Within rev-vdW-DF2, CCHCH(O)CHCHC* + O* -> CCHCHC(O)CHC* + OH* on Ru (10-15) (remark: not checked against measurements) is found to have a reaction energy (each species adsorbed separately) of -0.31 eV.

CH2CH(CH2)O* → CH2CHCH2* + O* on Mo(111) was studied in optB88-vdW//rev-vdW-DF2 (remark: not checked against measurements), where its reaction energy (each species adsorbed separately) equals -1.23 eV.

The reaction O-H* + SiH2(NEt2)2 → O-SiH(NEt2)2* + H2 (SiH2(NEt2)2 = bis(diethylamino)silane) on methylated a-SiO2 (SiOCH model) with 2.8 Si-CH3 and 1.4 OH per nm² (surface cell area 1.45 nm²) was studied in HSE06-D3(BJ)//r²SCAN+rVV10 (remark: not checked against measurements; one patch of a glass that a learned potential made; the slab may have a lower form), where its reaction energy (from the separated reactants to the adsorbed products) equals -1.93 eV, its reaction energy (from the separated reactants to the separated products) equals -1.85 eV and its desorption energy of the gaseous product equals 0.08 eV.

the reaction CH3OH* → CH3* + OH* on Rh(111) precovered with 6.0 Cl per nm² (1.01 nm² cell) was studied in rev-vdW-DF2 (remark: not checked against measurements), where its reaction energy (each species adsorbed separately) equals 0.31 eV.

Within rev-vdW-DF2, SiCl2(CH3)2* → SiCl(CH3)2* + Cl* on Ir(111) (remark: not checked against measurements) is found to have a reaction energy (each species adsorbed separately) of -1.21 eV.

Within r²SCAN+rVV10, the reaction SiH3(nBu) → C4H11Si* + H* (by C-H scission, with the H going to the surface's N; SiH3(nBu) = butylsilane) on bare TiN(100) surface (surface cell area 1.16 nm²) (remark: not checked against measurements) is found to have a reaction energy (from the separated reactants to the adsorbed products, with the surface annealed) of -0.25 eV.

Within rev-vdW-DF2, the reaction Pt(CH3)3(Cp)* → Pt(CH3)2(Cp)* + CH3* on Si-terminated PtSi(011) (axes b < a < c) (remark: this method puts whole depositions too far uphill) is found to have a reaction energy (each species adsorbed separately) of -2.98 eV.